Relaxed structures from a DFT study of these cases:
- tris(acetylacetonato)ruthenium adsorbed on hydroxylated monoclinic ZrO2(-111), with 4.5 bridging OH per nm²
- the reaction Ru(acac)3 → RuC15H21O6* (in which its C bonds to the surface's O; Ru(acac)3 = tris(acetylacetonato)ruthenium) on hydroxylated monoclinic ZrO2(-111), with 4.5 bridging OH per nm²
- the reaction O-H* + Ru(acac)3 → O-Ru(acac)2* + Hacac (Ru(acac)3 = tris(acetylacetonato)ruthenium) on hydroxylated monoclinic ZrO2(-111), with 4.5 bridging OH per nm²
- the reaction Ru(acac)3 → Ru(acac)2* + acac* (Ru(acac)3 = tris(acetylacetonato)ruthenium) on hydroxylated monoclinic ZrO2(-111), with 4.5 bridging OH per nm²

They can include metastable forms and reference structures, such as a clean host or a free molecule. Learned potentials proposed many of the starting structures, and made any amorphous part.

A slab (C15H33O84RuZr36, net moment 1 μB), relaxed in r2SCAN+rVV10 with the first 45 atoms held:
169
Lattice="11.9703 0 0 -4.9808 11.1149 0 0 0 32.5" pbc="T T F"
H 0.136 2.003 6.001
H 6.455 5.707 6.001
H 0.808 9.414 6
H 7.439 2.71 6.131
H 1.79 6.416 6.131
H -3.862 10.115 6.135
O -0.314 2.757 6.399
O 6.005 6.461 6.4
O 0.357 10.167 6.4
O 7.946 3.331 6.665
O 2.297 7.037 6.664
O -3.355 10.739 6.665
O 10.665 0.424 7.316
O 5.014 4.129 7.315
O -0.636 7.834 7.316
O 4.15 0.677 7.63
O 8.146 0.699 7.563
Zr 9.684 2.355 7.648
O -1.501 4.382 7.631
O 2.496 4.404 7.561
Zr 4.033 6.059 7.648
O -3.154 8.109 7.562
O 4.819 8.087 7.63
Zr -1.617 9.764 7.648
Zr 3.741 2.632 8.046
Zr -1.91 6.337 8.046
Zr 4.411 10.042 8.046
Zr 6.226 0.108 8.101
Zr 0.575 3.813 8.1
Zr 6.894 7.518 8.101
O 1.75 2.014 8.175
O 8.07 5.719 8.178
O 2.42 9.424 8.178
Zr 0.501 0.4 8.405
Zr 6.821 4.106 8.405
Zr 1.17 7.811 8.405
O 5.89 2.14 8.743
O 0.24 5.845 8.743
O 6.559 9.55 8.743
O -0.659 2.231 9.026
O 5.661 5.936 9.027
O 0.01 9.641 9.027
O 8.57 3.07 9.241
O 2.919 6.775 9.241
O -2.731 10.48 9.24
O 3.796 3.012 9.988
O -1.854 6.717 9.989
O 4.468 10.423 9.989
O 6.686 0.197 10.32
O 1.035 3.9 10.315
O 7.355 7.606 10.318
O 0.242 0.314 10.546
O 6.561 4.02 10.544
O 0.909 7.724 10.548
Zr 5.562 2.031 10.844
Zr -0.089 5.734 10.843
Zr 6.232 9.439 10.843
O 4.247 0.464 11.015
O -1.406 4.168 11.007
O 4.915 7.874 11.011
Zr -0.283 2.34 11.166
Zr 6.035 6.045 11.168
Zr 0.387 9.751 11.177
Zr 8.619 3.557 11.261
Zr 2.967 7.264 11.263
Zr -2.679 10.966 11.264
O 9.743 1.726 11.421
O 4.09 5.433 11.418
O -1.559 9.133 11.42
Zr 8.425 0.158 11.587
Zr 2.774 3.865 11.585
Zr -2.876 7.566 11.587
O 1.777 1.876 11.882
O 8.093 5.579 11.885
O 2.445 9.287 11.884
O 7.303 1.997 12.113
O 1.65 5.695 12.111
O -3.998 9.404 12.112
O 4.544 2.895 12.438
O -1.117 6.574 12.444
O 5.214 10.288 12.441
O -0.218 2.85 13.187
O 6.095 6.541 13.194
O 0.442 10.243 13.203
O 8.984 3.667 13.397
O 3.34 7.362 13.395
O -2.307 11.076 13.397
O 8.101 0.046 13.689
O 2.446 3.752 13.695
O -3.212 7.454 13.693
Zr 1.527 1.775 14.019
Zr 7.846 5.487 14.026
Zr 2.19 9.195 14.032
O 0.936 7.576 14.244
O 0.268 0.181 14.269
Zr 7.76 2.081 14.326
O 6.591 3.888 14.294
Zr 2.117 5.79 14.322
Zr -3.528 9.5 14.319
Zr 4.601 3.257 14.378
Zr -1.049 6.965 14.379
Zr 5.272 10.664 14.376
O 9.851 1.526 14.747
O 5.829 1.495 14.808
Zr -1.349 3.544 14.771
O 4.189 5.23 14.784
Zr 4.969 7.241 14.778
O -1.464 8.93 14.751
Zr -0.662 10.96 14.812
O 0.199 5.192 14.886
O 6.517 8.904 14.874
O 3.316 1.755 15.108
O -2.326 5.465 15.122
O 3.996 9.156 15.105
O 1.081 9.971 15.736
O 0.382 2.565 15.774
O 6.709 6.276 15.776
O 8.673 3.103 16.045
O -2.633 10.525 16.034
O 2.986 6.832 16.053
H 0.878 3.245 16.242
H 7.216 6.945 16.249
H 1.913 0.156 16.463
H 8.213 3.841 16.462
H 2.55 7.596 16.452
H 1.54 10.401 16.477
H 9.81 0.896 16.935
H 3.254 3.284 16.854
H -1.207 8.186 16.915
H 0.103 6.946 17.063
H 4.397 10.286 17.179
H 4.833 3.958 17.308
C -0.57 7.625 17.599
C 9.601 0.116 17.678
C 3.869 3.616 17.697
O 7.296 0.006 18.191
O 4.929 1.584 18.196
H 3.371 4.456 18.177
H -1.195 7.006 18.249
H 10.49 0.007 18.3
C 0.22 8.598 18.426
O -0.185 9.8 18.41
C 8.422 0.54 18.501
C 4.067 2.442 18.608
H 1.559 7.072 19.062
C 1.29 8.111 19.202
Ru 5.696 0.181 19.405
C 8.631 1.483 19.512
H 9.639 1.867 19.589
C 3.301 2.337 19.766
H 2.589 3.128 19.954
C 1.918 8.799 20.236
C 7.693 2.013 20.401
O 6.474 1.648 20.511
O 4.097 0.268 20.628
O 1.667 10.008 20.587
C 3.306 1.258 20.668
H 3.152 7.1 20.744
C 2.947 8.113 21.083
H 3.871 8.695 21.063
H 9.144 3.378 21.241
H 7.476 3.983 21.172
C 8.098 3.104 21.35
H 1.768 0.264 21.748
H 1.586 2.034 21.726
C 2.3 1.215 21.781
H 2.608 8.089 22.12
H 7.909 2.78 22.375
H 2.823 1.256 22.738

A slab (C15H33O84RuZr36, net moment 1 μB), relaxed in r2SCAN+rVV10 with the first 45 atoms held:
169
Lattice="11.9703 0 0 -4.9808 11.1149 0 0 0 32.5" pbc="T T F"
H 0.136 2.003 6.001
H 6.455 5.707 6.001
H 0.808 9.414 6
H 7.439 2.71 6.131
H 1.79 6.416 6.131
H -3.862 10.115 6.135
O -0.314 2.757 6.399
O 6.005 6.461 6.4
O 0.357 10.167 6.4
O 7.946 3.331 6.665
O 2.297 7.037 6.664
O -3.355 10.739 6.665
O 10.665 0.424 7.316
O 5.014 4.129 7.315
O -0.636 7.834 7.316
O 4.15 0.677 7.63
O 8.146 0.699 7.563
Zr 9.684 2.355 7.648
O -1.501 4.382 7.631
O 2.496 4.404 7.561
Zr 4.033 6.059 7.648
O -3.154 8.109 7.562
O 4.819 8.087 7.63
Zr -1.617 9.764 7.648
Zr 3.741 2.632 8.046
Zr -1.91 6.337 8.046
Zr 4.411 10.042 8.046
Zr 6.226 0.108 8.101
Zr 0.575 3.813 8.1
Zr 6.894 7.518 8.101
O 1.75 2.014 8.175
O 8.07 5.719 8.178
O 2.42 9.424 8.178
Zr 0.501 0.4 8.405
Zr 6.821 4.106 8.405
Zr 1.17 7.811 8.405
O 5.89 2.14 8.743
O 0.24 5.845 8.743
O 6.559 9.55 8.743
O -0.659 2.231 9.026
O 5.661 5.936 9.027
O 0.01 9.641 9.027
O 8.57 3.07 9.241
O 2.919 6.775 9.241
O -2.731 10.48 9.24
O 3.801 3.02 9.979
O -1.87 6.693 9.995
O 4.467 10.408 9.996
O 6.681 0.168 10.311
O 1.015 3.905 10.31
O 7.358 7.597 10.325
O 0.242 0.308 10.547
O 6.569 4.02 10.536
O 0.918 7.731 10.541
Zr 5.561 2.028 10.853
Zr -0.116 5.748 10.87
Zr 6.231 9.441 10.859
O 4.92 7.882 11.037
O 4.254 0.476 11.053
O -1.405 4.162 11.103
Zr 6.058 6.033 11.127
Zr -0.27 2.333 11.16
Zr 0.392 9.736 11.171
Zr -2.679 10.966 11.246
Zr 8.617 3.512 11.287
Zr 2.971 7.267 11.263
O 9.742 1.707 11.41
O 4.098 5.46 11.407
O -1.576 9.15 11.373
Zr 2.784 3.883 11.548
Zr 8.421 0.144 11.588
Zr -2.85 7.563 11.618
O 1.802 1.893 11.845
O 8.11 5.533 11.91
O 2.46 9.268 11.92
O 7.287 1.968 12.072
O 1.66 5.707 12.081
O -3.994 9.397 12.126
O 4.586 3.013 12.425
O -1.088 6.69 12.446
O 5.224 10.311 12.474
O 6.103 6.522 13.146
O -0.239 2.696 13.194
O 0.425 10.129 13.189
O -2.338 11.092 13.381
O 8.89 3.545 13.512
O 3.294 7.335 13.467
O 8.119 0.042 13.696
O 2.489 3.76 13.653
O -3.241 7.421 13.725
Zr 1.532 1.759 13.998
Zr 7.847 5.429 14.034
Zr 2.141 9.174 14.077
O 0.245 0.166 14.302
Zr 2.081 5.733 14.294
Zr -3.544 9.491 14.311
O 5.64 1.458 14.445
Zr 7.657 1.982 14.412
Zr 4.546 3.28 14.391
O 0.067 5.119 14.412
Zr 5.234 10.717 14.423
Zr -1.106 6.954 14.477
O 0.97 7.55 14.488
O 6.561 3.865 14.596
Zr 5.08 7.302 14.667
O -1.493 8.957 14.694
Zr -1.239 3.554 14.783
O 6.478 8.915 14.808
Zr -0.706 10.968 14.751
O 9.771 1.584 15.047
O 4.086 5.386 15.008
O -2.392 5.374 15.075
O 3.974 9.137 15.144
O 3.29 1.802 15.157
O 0.513 2.558 15.677
O 6.696 6.317 15.721
O 1.071 10.175 15.758
O -2.647 10.544 16.023
H 6.351 5.502 16.105
H 1.577 10.947 16.106
H 0.702 5.488 16.299
H 1.87 0.204 16.36
O 7.426 1.459 16.398
H 0.986 2.966 16.414
O 1.659 5.341 16.411
O -0.704 6.841 16.661
H 8.29 1.391 16.818
O -1.149 4.09 17.017
H 2.758 9.65 17.546
H 6.278 4.187 17.83
C -0.526 6.854 17.892
H 0.059 8.883 17.989
H 4.443 9.678 18.118
H 2.868 0.912 18.17
C -0.921 4.383 18.199
H 6.958 5.793 18.229
C 4.635 7.072 18.202
H 5.543 7.66 18.16
O 1.639 3.319 18.338
O 3.854 4.825 18.267
C 4.795 5.674 18.281
C 3.432 7.78 18.29
C 3.448 9.278 18.304
H 1.125 0.817 18.372
Ru 1.9 5.313 18.385
O 2.255 7.278 18.406
C 6.166 5.081 18.451
C -0.524 8.18 18.586
H -1.557 8.544 18.603
C -0.349 5.641 18.654
C 2.054 1.08 18.881
H 10.748 2.376 18.85
C 2.034 2.526 19.259
C -1.29 3.382 19.26
H 3.089 9.625 19.277
H 6.26 4.749 19.489
H 9.641 3.563 19.552
H -0.134 8.121 19.599
H 2.199 0.427 19.739
H -0.398 5.777 19.73
H -0.665 3.479 20.148
O 2.124 5.276 20.374
C 2.41 2.921 20.549
C 2.412 4.227 21.045
H 2.684 2.134 21.238
C 2.743 4.482 22.486
H 3.564 5.2 22.545
H 3.018 3.571 23.013
H 1.885 4.939 22.983

A slab (C10H25O82RuZr36, net moment 1 μB), relaxed in r2SCAN+rVV10 with the first 45 atoms held:
154
Lattice="11.9703 0 0 -4.9808 11.1149 0 0 0 32.5" pbc="T T F"
H 0.136 2.003 6.001
H 6.455 5.707 6.001
H 0.808 9.414 6
H 7.439 2.711 6.131
H 1.79 6.416 6.131
H -3.862 10.115 6.135
O -0.314 2.757 6.399
O 6.005 6.461 6.4
O 0.357 10.167 6.4
O 7.946 3.331 6.665
O 2.297 7.037 6.664
O -3.355 10.739 6.665
O 10.665 0.424 7.316
O 5.014 4.129 7.315
O -0.636 7.834 7.316
O 4.149 0.677 7.63
O 8.146 0.699 7.563
Zr 9.684 2.355 7.648
O -1.501 4.382 7.631
O 2.496 4.404 7.561
Zr 4.033 6.059 7.648
O -3.155 8.109 7.562
O 4.819 8.087 7.63
Zr -1.617 9.764 7.648
Zr 3.741 2.632 8.046
Zr -1.91 6.337 8.046
Zr 4.411 10.042 8.046
Zr 6.226 0.108 8.101
Zr 0.575 3.813 8.1
Zr 6.894 7.518 8.101
O 1.751 2.014 8.175
O 8.07 5.719 8.178
O 2.42 9.424 8.178
Zr 0.501 0.4 8.405
Zr 6.821 4.106 8.405
Zr 1.17 7.811 8.405
O 5.89 2.14 8.743
O 0.24 5.845 8.743
O 6.559 9.55 8.743
O -0.659 2.231 9.026
O 5.661 5.936 9.027
O 0.01 9.641 9.027
O 8.57 3.07 9.241
O 2.919 6.775 9.241
O -2.731 10.48 9.241
O 3.796 3.014 9.993
O -1.849 6.726 9.989
O 4.473 10.447 9.973
O 6.681 0.203 10.31
O 1.037 3.9 10.325
O 7.352 7.597 10.308
O 0.243 0.321 10.547
O 6.567 4.028 10.543
O 0.906 7.719 10.543
Zr 5.557 2.038 10.846
Zr 6.232 9.439 10.836
Zr -0.092 5.736 10.853
O 4.246 0.468 11.012
O -1.405 4.172 11.001
O 4.912 7.866 10.988
Zr 0.387 9.749 11.15
Zr -0.273 2.339 11.19
Zr 6.033 6.047 11.166
Zr 8.625 3.568 11.257
Zr 2.97 7.255 11.252
Zr -2.686 10.978 11.277
O 9.751 1.731 11.448
O 4.091 5.429 11.425
O -1.545 9.143 11.442
Zr 8.421 0.164 11.562
Zr 2.769 3.854 11.604
Zr -2.874 7.577 11.578
O 1.786 1.88 11.905
O 8.096 5.595 11.89
O 2.445 9.283 11.853
O 7.309 2.012 12.106
O 1.651 5.695 12.12
O -3.992 9.394 12.069
O 5.141 10.228 12.405
O 4.559 2.901 12.451
O -1.119 6.593 12.455
O -0.2 2.919 13.2
O 6.097 6.558 13.198
O 0.487 10.289 13.181
O 9.006 3.694 13.395
O 3.349 7.362 13.39
O -2.282 11.069 13.417
O 8.108 0.058 13.669
O 2.456 3.752 13.712
O -3.187 7.505 13.697
O 0.197 0.195 13.907
Zr 7.85 5.515 14.025
Zr 2.242 9.184 13.993
Zr 1.524 1.747 14.075
O 0.922 7.613 14.198
Zr 7.801 2.108 14.301
O 6.604 3.912 14.289
Zr 2.094 5.791 14.323
Zr -3.575 9.544 14.306
Zr 5.262 10.694 14.325
Zr 4.608 3.277 14.393
Zr -1.067 7.04 14.389
Zr -0.573 10.975 14.746
O 5.891 1.508 14.845
O 9.833 1.53 14.788
Zr -1.329 3.588 14.77
O 4.182 5.237 14.835
Zr 4.968 7.26 14.78
O 6.485 8.94 14.836
O 0.172 5.259 14.871
O -1.503 9.039 14.896
O 3.376 1.731 15.077
O -2.329 5.519 15.122
O 3.996 9.177 15.11
O 0.368 2.576 15.707
O 1.123 9.89 15.713
O 6.721 6.32 15.777
O 8.689 3.175 16.035
O 2.954 6.88 16.032
O -3.317 10.789 15.99
H 7.235 6.992 16.239
H 8.241 3.952 16.39
H 2.515 7.667 16.375
H 1.557 10.363 16.427
H 0.525 2.164 16.568
H 0.177 7.453 17.034
H 6.922 1.141 17.101
H 1.447 4.256 17.2
O 4.459 0.337 17.436
H -1.333 6.62 17.46
O -1.953 9.063 17.617
Ru -2.441 11.02 17.633
C 4.927 1.499 17.781
O 1.958 1.805 17.854
C 2.78 2.782 17.937
C -0.52 7.236 17.855
C 6.408 1.516 17.986
C 4.179 2.654 17.979
C 2.157 4.138 18.024
H 2.889 4.94 17.976
H 6.783 2.516 18.187
H 4.737 3.558 18.186
C -1.048 8.549 18.348
H 0.026 6.68 18.614
H 6.654 0.859 18.825
H 1.582 4.209 18.952
C -0.547 9.116 19.529
O -1.903 11.066 19.608
H 0.195 8.549 20.075
C -1.042 10.278 20.128
H 4.783 0.568 21.486
C -0.588 10.663 21.505
H 0.171 9.988 21.893
H -1.446 10.665 22.18

A slab (C10H25O82RuZr36, net moment 1 μB), relaxed in r2SCAN+rVV10 with the first 45 atoms held:
154
Lattice="11.9703 0 0 -4.9808 11.1149 0 0 0 32.5" pbc="T T F"
H 0.136 2.003 6.001
H 6.455 5.707 6.001
H 0.808 9.414 6
H 7.439 2.71 6.131
H 1.79 6.416 6.131
H -3.862 10.115 6.135
O -0.314 2.757 6.399
O 6.005 6.461 6.4
O 0.357 10.167 6.4
O 7.946 3.331 6.665
O 2.297 7.037 6.664
O -3.355 10.739 6.665
O 10.665 0.424 7.316
O 5.014 4.129 7.315
O -0.636 7.834 7.316
O 4.15 0.677 7.63
O 8.146 0.699 7.563
Zr 9.684 2.355 7.648
O -1.501 4.382 7.631
O 2.496 4.404 7.561
Zr 4.033 6.059 7.648
O -3.154 8.109 7.562
O 4.819 8.087 7.63
Zr -1.617 9.764 7.648
Zr 3.741 2.632 8.046
Zr -1.91 6.337 8.046
Zr 4.411 10.042 8.046
Zr 6.226 0.108 8.101
Zr 0.575 3.813 8.1
Zr 6.894 7.518 8.101
O 1.75 2.014 8.175
O 8.07 5.719 8.178
O 2.42 9.424 8.178
Zr 0.501 0.4 8.405
Zr 6.821 4.106 8.405
Zr 1.17 7.811 8.405
O 5.89 2.14 8.743
O 0.24 5.845 8.743
O 6.559 9.55 8.743
O -0.659 2.231 9.026
O 5.661 5.936 9.027
O 0.01 9.641 9.027
O 8.57 3.07 9.241
O 2.919 6.775 9.241
O -2.731 10.48 9.241
O 3.788 2.999 9.993
O -1.847 6.723 9.998
O 4.458 10.417 9.98
O 6.676 0.196 10.301
O 1.034 3.892 10.336
O 7.353 7.587 10.31
O 0.248 0.319 10.54
O 6.565 4.023 10.546
O 0.914 7.722 10.541
Zr 5.554 2.028 10.842
Zr 6.236 9.434 10.841
Zr -0.103 5.745 10.878
O 4.241 0.463 11.049
O -1.403 4.175 11.037
O 4.919 7.877 11.048
Zr 0.402 9.739 11.128
Zr -0.279 2.332 11.166
Zr 6.045 6.042 11.166
Zr 8.616 3.56 11.259
Zr 2.972 7.253 11.256
Zr -2.69 10.942 11.287
O 9.733 1.743 11.389
O 4.079 5.425 11.399
O -1.538 9.142 11.443
Zr 8.427 0.172 11.569
Zr 2.769 3.858 11.598
Zr -2.855 7.571 11.604
O 1.782 1.839 11.925
O 8.113 5.59 11.9
O 2.453 9.282 11.872
O 7.293 1.992 12.104
O 1.653 5.702 12.126
O -4.003 9.387 12.064
O 4.548 2.903 12.444
O 5.236 10.392 12.402
O -1.073 6.623 12.493
O 0.48 10.272 13.145
O -0.231 2.779 13.194
O 6.065 6.44 13.185
O 8.964 3.627 13.39
O 3.313 7.364 13.404
O -2.385 11.011 13.512
O 8.102 0.04 13.672
O 2.424 3.734 13.704
O -3.125 7.484 13.711
Zr 7.812 5.49 14.033
Zr 2.216 9.183 14.027
Zr 1.508 1.752 14.065
Zr 7.792 2.086 14.334
Zr 2.096 5.783 14.328
O 0.916 7.607 14.35
Zr 4.588 3.272 14.38
O 6.596 3.89 14.363
Zr -3.664 9.409 14.438
Zr 5.224 10.649 14.358
Zr -1.068 6.968 14.499
O 6.332 8.827 14.461
O 0.262 0.147 14.571
Zr -0.54 11.035 14.663
O 5.842 1.51 14.766
O 9.828 1.514 14.803
Zr -1.359 3.542 14.757
O 0.155 5.191 14.772
O 4.17 5.212 14.785
Zr 4.955 7.239 14.777
O 3.334 1.736 15.108
O -2.344 5.425 15.065
O -1.429 9.111 15.074
O 3.963 9.176 15.158
O 6.754 6.417 15.741
O 1.143 10.086 15.682
O 0.352 2.605 15.778
O 2.996 6.81 16.048
O 8.67 3.13 16.058
H 7.292 7.14 16.132
H 0.092 1.813 16.264
O -3.676 8.775 16.329
H 8.198 3.891 16.416
H 0.878 9.497 16.405
H 2.556 7.561 16.46
O -1.293 7.176 16.955
H 0.052 5.032 17.084
Ru -1.946 9.072 17.119
H 2.262 2.486 17.333
O -2.393 11.032 17.28
H -1.529 4.331 17.475
C -0.75 5.023 17.819
C -1.347 6.384 17.989
O -0.103 9.389 17.971
C 3.18 0.72 18.084
C 2.482 2.025 18.297
H 2.323 10.541 18.348
C 0.225 10.457 18.603
C 4.404 0.478 18.725
H 1.521 1.833 18.783
H -0.381 4.639 18.769
H 3.064 2.706 18.914
O -2.634 8.964 18.982
C -1.92 6.699 19.213
C 1.61 10.451 19.173
H 4.801 1.289 19.319
C -2.536 7.889 19.649
H 1.802 9.498 19.669
H 6.756 0.159 19.865
H -1.888 5.902 19.944
H 7.736 7.731 20.919
C -3.163 7.928 21.013
H -3.048 8.923 21.442
H -2.736 7.182 21.681

A slab (C15H33O84RuZr36, net moment 1 μB), relaxed in r2SCAN+rVV10 with the first 45 atoms held:
169
Lattice="11.9703 0 0 -4.9808 11.1149 0 0 0 32.5" pbc="T T F"
H 0.136 2.003 6.001
H 6.455 5.707 6.001
H 0.808 9.414 6
H 7.439 2.71 6.131
H 1.79 6.416 6.131
H -3.862 10.115 6.135
O -0.314 2.757 6.399
O 6.005 6.461 6.4
O 0.357 10.167 6.4
O 7.946 3.331 6.665
O 2.297 7.037 6.664
O -3.355 10.739 6.665
O 10.665 0.424 7.316
O 5.014 4.129 7.315
O -0.636 7.834 7.316
O 4.15 0.677 7.63
O 8.146 0.699 7.563
Zr 9.684 2.355 7.648
O -1.501 4.382 7.631
O 2.496 4.404 7.561
Zr 4.033 6.059 7.648
O -3.154 8.109 7.562
O 4.819 8.087 7.63
Zr -1.617 9.764 7.648
Zr 3.741 2.632 8.046
Zr -1.91 6.337 8.046
Zr 4.411 10.042 8.046
Zr 6.226 0.108 8.101
Zr 0.575 3.813 8.1
Zr 6.894 7.518 8.101
O 1.75 2.014 8.175
O 8.07 5.719 8.178
O 2.42 9.424 8.178
Zr 0.501 0.4 8.405
Zr 6.821 4.106 8.405
Zr 1.17 7.811 8.405
O 5.89 2.14 8.743
O 0.24 5.845 8.743
O 6.559 9.55 8.743
O -0.659 2.231 9.026
O 5.661 5.936 9.027
O 0.01 9.641 9.027
O 8.57 3.07 9.241
O 2.919 6.775 9.241
O -2.731 10.48 9.24
O 3.797 3.02 9.982
O -1.848 6.732 10.002
O 4.474 10.442 9.971
O 6.675 0.198 10.302
O 1.028 3.896 10.329
O 7.367 7.602 10.32
O 0.249 0.311 10.548
O 6.571 4.034 10.545
O 0.905 7.728 10.545
Zr 5.561 2.039 10.835
Zr 6.237 9.431 10.832
Zr -0.116 5.753 10.899
O 4.245 0.469 11.024
O -1.412 4.167 11.004
O 4.912 7.874 10.976
Zr -0.275 2.333 11.171
Zr 6.042 6.06 11.161
Zr 2.967 7.269 11.249
Zr 0.395 9.747 11.156
Zr 8.623 3.562 11.256
Zr -2.673 10.966 11.271
O 9.748 1.726 11.433
O 4.095 5.438 11.418
O -1.545 9.15 11.452
Zr 8.417 0.16 11.553
Zr 2.767 3.874 11.573
Zr -2.823 7.551 11.625
O 1.8 1.863 11.894
O 8.107 5.597 11.909
O 2.436 9.298 11.859
O 7.297 2.002 12.09
O 1.657 5.706 12.105
O -3.991 9.386 12.101
O 4.542 2.902 12.42
O 5.15 10.241 12.396
O -1.111 6.587 12.519
O -0.204 2.888 13.177
O 6.114 6.593 13.179
O 0.451 10.258 13.198
O 8.986 3.648 13.386
O 3.33 7.376 13.368
O -2.284 11.046 13.482
O 8.104 0.067 13.663
O 2.438 3.757 13.681
O -3.117 7.541 13.772
O 0.185 0.223 13.954
Zr 1.533 1.767 14.032
Zr 7.832 5.508 14.023
Zr 2.205 9.181 14.021
O 0.893 7.594 14.206
Zr 7.798 2.1 14.305
Zr 4.587 3.302 14.342
O 6.594 3.92 14.278
Zr 2.085 5.803 14.299
Zr -3.64 9.529 14.26
Zr 5.223 10.7 14.313
Zr -1.057 7.018 14.624
Zr -1.331 3.565 14.736
O 4.193 5.244 14.749
O 5.847 1.532 14.774
O 9.846 1.539 14.8
O 0.179 5.179 14.826
Zr 4.944 7.27 14.765
O 6.465 8.967 14.824
Zr -0.527 11.058 14.782
O 3.341 1.795 15.106
O -2.348 5.439 15.071
O 3.995 9.176 15.083
O -1.671 9.14 15.308
O 6.725 6.362 15.746
O 1.139 9.985 15.669
O 0.375 2.523 15.76
O 8.583 3.117 16.048
O 3.007 6.861 15.962
O -3.494 10.76 16.088
H 7.238 7.057 16.188
H 0.929 3.107 16.29
H 8.087 3.869 16.39
H 0.707 0.018 16.516
H 2.562 7.573 16.452
H 1.111 9.457 16.493
O -0.589 7.05 16.741
H 5.805 2.039 17.016
O 4.101 0.04 17.102
Ru -2.288 9.735 17.296
H -0.8 4.175 17.422
H -2.198 5.25 17.499
O -3.585 8.223 17.553
C -0.308 6.251 17.695
C -1.213 5.062 17.918
O 1.753 8.451 17.85
H 6.492 0.768 17.98
C 5.706 1.53 17.976
C 4.387 0.846 18.074
H 7.149 5.904 18.107
C 0.766 6.403 18.565
C 1.726 7.449 18.592
H 6.245 7.283 18.687
C 8.349 7.582 18.672
O -1.032 9.064 18.689
H 5.864 2.227 18.796
O -3.187 10.607 18.841
C 7.152 6.699 18.856
H -1.291 4.814 18.977
H 3.679 6.793 19.089
C 3.549 1.082 19.161
H 0.872 5.634 19.322
C 2.307 0.495 19.445
C 2.854 7.303 19.596
C -2.661 7.646 19.679
C -1.445 8.349 19.656
H 3.88 1.847 19.849
H 7.124 6.261 19.852
H 3.207 8.289 19.898
H 0.564 1.513 20.106
C 1.454 1.055 20.545
H 2.578 6.711 20.47
H -2.854 7.053 20.564
H 0.426 8.699 20.616
C -0.562 8.323 20.87
H 1.981 1.804 21.131
H 1.113 0.247 21.193
H -0.485 7.321 21.29
H -0.998 8.975 21.634
